## UPb$_{2}$TeO$_{8}$ in P2$_{1}$/c, neutral Pb monovacancy, supercell size: 24 atoms
HSE results
computed widest gap near the Fermi level: 1.705 eV
computed gap between filled and empty levels: 1.705 eV

## Mg$_{2}$LaAg in F$\bar{4}$3m, substitutional Zn impurity at the Mg site (next to 4 Ag and 4 Mg), on 1 of 16 sublattice sites
GGA-PBEsol results
substitution energy: 0.31 eV